Calculated properties

According to PET-MAD-S 1.6 (machine-learned potential), LaGe2TaO8 [I-4] has a bulk modulus of 195 GPa. At the DFT-r2SCAN level, La3NiAg2 [P4/mmm] shows a bulk modulus of 57 GPa. At the DFT-r2SCAN level, As2In3P [Imm2] shows a bulk modulus of 61 GPa. According to DFT-PBEsol, RbKTl2Cu4Te4 [C2/m] has a bulk modulus of 36 GPa. At the DFT-PBEsol level, CaRh3Ga2 [P6/mmm] shows a bulk modulus of 143 GPa. At the MACE-MPA-0 (machine-learned potential) level, Al2SiTi [I-4m2] shows a bulk modulus of 118 GPa. At the DFT-PBEsol level, GaHf4Si [I422] shows a bulk modulus of 137 GPa. According to PET-OMAD-S (machine-learned potential), AlLi2O4Y [I-42m] has a bulk modulus of 111 GPa. At the DFT-PBEsol level, Cu2Ga2YZr [P-6m2] shows a bulk modulus of 106 GPa. According to PET-MAD-S 1.6 (machine-learned potential), V2CN [P3m1] has a bulk modulus of 264 GPa. According to MACE-MPA-0 (machine-learned potential), MoSc2Zn [P4/mmm] has a bulk modulus of 73 GPa. At the DFT-PBEsol level, Bi2CrInO6 [R3] shows a bulk modulus of 122 GPa. According to DFT-PBEsol, Mo2Si4TiZr [Pm] has a bulk modulus of 184 GPa. At the DFT-PBEsol level, Ag3Ba4LiP4 [Imm2] shows a bulk modulus of 55 GPa. At the DFT-PBEsol level, AlReSn [P4/nmm] shows a bulk modulus of 166 GPa. According to SevenNet-l3i5 (machine-learned potential), Mg2O6ScW [C2/m] has a bulk modulus of 162 GPa.